{"compound": "clean C54-TiSi₂(001)", "system": "Si atom (bonded to H and 3 C) of intact adsorbed SiHMe3, adsorbate coverage of 0.64 per nm²", "method": "RPBE ΔSCF on r2SCAN+rVV10 geometries", "remark": "its lab check passed, but had no case like this; the thin slab distorts; the surface is metastable, as it has a lower form; at best metastable, as a reacted form is lower", "silicon 2p3/2 electron binding energy below the Fermi level after calibration against a single experimental peak [eV]": 101.27, "ΔBE(Si 2p3/2) vs. the substrate peak [eV]": 2.19}
{"compound": "bare (1̄11) surface of monoclinic HfO₂", "system": "band of the symmetric C-H stretch of CH3 bonded to N (one mode per cell) at the reacting site after the step SiMe3(NMe2) → SiMe3* + NMe2*, 1.3 nm² supercell", "method": "rev-vdW-DF2", "remark": "not checked against measurements; the product may have lower forms", "IR intensity per cell with the field normal to the surface [km/mol]": 12}
{"compound": "a-In₂O₃", "system": "In atom (neighbours O at 2.07, 2.19, 2.25, 2.26 and 2.59 Å; H at 1.84 Å; nearest metal In at 3.23 Å; 1.84 Å from the defect) at an O vacancy holding two H (charge 0; as two H on metals; the missing O was bonded to 4 In; nearest metals In at 2.0 Å, In at 2.1 Å, In at 2.9 Å, In at 3.2 Å and In at 3.6 Å)", "method": "HSE06 ΔSCF on r2SCAN geometries", "remark": "not checked against measurements; a learned potential made the glass; the structure isn't a minimum in HSE06", "In 3d core-level binding energy shift relative to the In average in the defect-free film [eV]": 0.35}
{"compound": "F at an interstitial site in amorphous In-Ga-Zn oxide (In:Ga:Zn = 10:1:1 at. ratio)", "system": "site of a threefold-coordinated fluoride anion at charge -1, F bound to Zn at 2.05 Å and In at 2.33 and 2.35 Å, EF at the bottom of the conduction band, with respect to ½F₂", "method": "HSE06 (relaxed in HSE06)", "remark": "a learned potential made the glass; not checked against measurements; one site in one model", "ΔEf (charge -1) [eV]": -2.60}
{"compound": "Ge(111) whose outermost Ge atoms each hold one H", "system": "reaction Ge-H* + SiMe3(NMe2) → Ge-SiMe3* + HNMe2 (ligand exchange on a hydrogen-ended surface), surface cell area 1.25 nm²", "method": "RPBE//r2SCAN+rVV10", "remark": "not checked against measurements", "adsorption energy before reaction (negative if bound) [eV]": 0.29, "reaction energy from separated reactants to separated products [eV]": 0.26, "ΔE_rxn from the separated reactants to the adsorbed products, prior to desorption [eV]": 0.44, "E_des (product) [eV]": -0.19}
{"compound": "Mo(110) surface with a 1/2 ML (2×1) oxygen overlayer in threefold sites", "system": "F atom (bonded to 3 Mo of the surface) of adsorbed atomic F, adsorbate coverage of 0.89 per nm²", "method": "PBEsol ΔSCF on r2SCAN+rVV10 geometries", "remark": "its lab check passed, but had no case like this", "fluorine 1s electron binding energy below the Fermi level after calibration against a single experimental peak [eV]": 684.45}
{"compound": "bond cleavage in SiBr₂N(CH₃)₂* yielding N(CH₃)₂* and SiBr₂* on a hexagonal MoSi₂(101̄1) surface terminated by Si atoms", "method": "rev-vdW-DF2", "remark": "the saddle has no imaginary mode on a rigid slab; the barrier may be too low, as DFT didn't follow the whole path", "d(N–Si) at the transition state for the bond being cleaved [Å]": 2.95, "q_Bader(ads) at the TS [e]": -0.82, "ΔZPE‡ (forward) [eV]": -0.05}
{"compound": "capture of a free electron by vapor-phase In(OAc)₃ with dissociation to In(OAc)₂⁻ + OAc", "method": "ωB97M-V//ωB97X-D3(BJ)", "remark": "not checked against measurements", "thermochemical threshold at 0 K [eV]": 1.61}
{"compound": "surface decomposition of C₂H₄* to CH₂CH* + H* on the Si termination of CoSi₂(111)", "method": "RPBE//rev-vdW-DF2", "intrinsic activation energy of the surface step, from the adsorbed reactant [eV]": 0.95, "TS energy vs. gas-phase reactant [eV]": 0.84}
{"compound": "Cl-terminated Si₀.₅Ge₀.₅(100)-(2×1) surface with one Cl per dimer atom", "system": "etch step (*Ge)(*Si)SiCl2 → the surface without it + SiCl2(g) (SiCl2 leaving; once the site has reacted with 1 HCl), surface unit cell of 1.22 nm²", "method": "HSE06-D3(BJ)//r2SCAN+rVV10 with a ωB97M-V cluster correction", "remark": "r2SCAN+rVV10 missed its lab check on barriers; a lower path may exist; includes the strain of a crowded layer; one random arrangement of the alloy; the product is barely a minimum; the saddle may be that of another motion", "reverse barrier from the adsorbed products [eV]": 0.14}
{"compound": "gaseous LuBr2", "system": "name: lutetium dibromide", "method": "B2GP-PLYP-D3(BJ)//ωB97X-D3(BJ)", "remark": "not checked against measurements", "vertical ionization energy [eV]": 7.03, "adiabatic ionization potential [eV]": 6.92, "electron affinity at the fixed neutral geometry [eV]": 1.60, "adiabatic electron affinity (AEA) [eV]": 1.81, "vertical detachment energy of the anion [eV]": 1.86}
{"compound": "amorphous indium gallium zinc oxide with an atomic ratio of In:Ga:Zn = 1:2:1", "system": "O atom (bonded to 1 In and 2 Ga at 1.84 to 2.27 Å), melt-quench model no. 3, without defects", "method": "HSE06 on r2SCAN geometries", "remark": "such values missed their lab check; a learned potential made the glass", "¹⁷O quadrupole coupling constant (C_Q) [MHz]": 4.58}
{"compound": "the gas-phase dissociative electron attachment e⁻ + SrCp2 → SrCp⁻ + Cp", "method": "ωB97M-V//ωB97X-D3(BJ)", "remark": "not checked against measurements", "thermochemical threshold at 0 K [eV]": 3.10}
{"compound": "SiCl₂OCH₃* dissociation to CH₃O* + SiCl₂* on TaSi₂(101̄2)-Si", "method": "rev-vdW-DF2", "remark": "not checked against measurements", "reaction energy at infinite separation of the adsorbed species [eV]": 0.29}
{"compound": "HfO₂:(In,Ta) in the polar Pca2₁ phase, on 12.5% and 12.5% of cation sites respectively", "system": "cell and ions relaxed to zero stress, single Hf₂₄In₄Ta₄O₆₄ SQS cell", "method": "LDA", "remark": "not checked against measurements", "average high-frequency dielectric constant ε∞": 5.28}
{"compound": "formation of SiH* and hfac* from SiHOC(CF₃)(CHC(CF₃)(O))* on the (211) facet of Ir", "system": "hfac: hexafluoroacetylacetonate", "method": "harmonic transition-state theory on RPBE//rev-vdW-DF2", "log10(kf/s⁻¹) at 200 °C": 8.0, "log10(kf/s⁻¹) at 300 °C": 8.8, "log10(kf/s⁻¹) at 400 °C": 9.4, "log10 of the site-normalized backward rate constant in s⁻¹ at unit coverages, 300 °C": 0.1}
{"compound": "a-Ga₂O₃", "system": "O atom (bonded to 3 Ga at 1.85 to 1.99 Å), melt-quench model no. 4, without defects", "method": "LAK on r2SCAN geometries", "remark": "such values missed their lab check; a learned potential made the glass", "¹⁷O quadrupole coupling constant (C_Q) [MHz]": 5.18}
{"compound": "monoclinic (P21/c) HfO2 with Ca on 3.12% of the cation sites and compensating vacancies on 1.56% of the O sites", "system": "clamped to the polar phase's (001) plane at +2% biaxial strain, in its own lowest orientation, one quasi-random Hf31CaO63 cell", "method": "r2SCAN+rVV10", "effective coordination of Ca atoms": 5.9, "mean bond length at Ca sites [Å]": 2.262, "effective coordination of Hf atoms": 6.6, "mean bond length at Hf sites [Å]": 2.121, "effective coordination of O atoms": 3.4, "mean bond length at O sites [Å]": 2.126}
{"compound": "amorphous In-Ga-Zn oxide (In:Ga:Zn = 2:1:2)", "system": "In atom (bonded to 5 O; 2.89 Å from the defect) at an O vacancy holding one H (charge +1; as H on metal; the missing O was bonded to 1 In, 1 Ga and 2 Zn; nearest metals Zn at 2.0 Å, Zn at 2.0 Å, Ga at 2.2 Å, In at 2.9 Å and Zn at 3.1 Å)", "method": "r²SCAN", "remark": "not checked against measurements; a learned potential made the glass; includes a lasting rearrangement of the glass; without the cell's charged background, about 0.2 eV higher per unit of positive charge; with the core hole its sign may differ", "ΔEB(In 1s, initial state) with respect to the pristine-film In average [eV]": 0.17, "initial-state indium 1s core-electron binding energy minus that of the same atom without the defect [eV]": -0.05}
{"compound": "gaseous InOCl⁺", "system": "doublet, cation of: chlorooxoindium", "method": "ωB97X-D3(BJ)", "In-O internuclear distance [Å]": 1.933, "In-Cl internuclear distance [Å]": 2.190, "Cl–In–O valence angle [degrees]": 180}
{"compound": "the gas-phase ion-pair formation e⁻ + TiFCl3 → TiFCl2⁺ + Cl⁻ + e⁻", "method": "PBE0-D3(BJ)//ωB97X-D3(BJ)", "remark": "not checked against measurements", "thermochemical threshold at 0 K [eV]": 9.43}
{"compound": "gallium mononitride (GaN)", "system": "substitutional Ge impurity at the N site, charge +1, spin 1, about C3v symmetry, nucleus: Ga with 4 N at 1.92 to 1.96 Å, 4.98 Å from the atom with the most spin, mean of 6 alike", "method": "HSE06", "e²qQ/h for ⁶⁹Ga [MHz]": -8.96, "EFG asymmetry parameter η": 0.79, "spin density integrated over the atom's Voronoi cell [electrons]": 0.007, "l = 0 projected spin population in the atom's PAW sphere [electrons]": 0.001, "PAW-sphere p spin population of the atom [electrons]": 0.005, "d contribution to the site's PAW-sphere spin magnetisation [electrons]": 0.003}
{"compound": "amorphous InGaZnO4 of low density (4.75 g/cm³)", "system": "O atom (bonded to 2 Ga and 1 Zn; 2.98 Å from the defect) at an O vacancy holding one H (charge -1; as H on metal; the missing O was bonded to 2 Ga and 1 Zn; nearest metals Zn at 1.7 Å, Ga at 1.7 Å, Ga at 2.9 Å, Ga at 3.5 Å and In at 3.8 Å)", "method": "HSE06 on r2SCAN geometries", "remark": "such values missed their lab check; a learned potential made the glass; metals trap two of the electrons, and in HSE06 such forms are almost never as stable as charge +1", "¹⁷O quadrupole coupling constant (C_Q) [MHz]": 6.25}
{"compound": "aqueous conversion of [Ta(NO2)(OH)4(H2O)] (distorted octahedral, singlet, ligand bound by 1 O) to [Ta(NO2)(OH)4(H2O)] (pentagonal bipyramidal, singlet, ligand bound by 2 O)", "system": "ligand, in any protonation state: nitrite", "method": "LC-ωPBE-D3(BJ)/SMD//B3LYP-D4 with no outer waters", "remark": "not checked against measurements", "ΔG° at 25 °C [kJ mol⁻¹]": 5.6}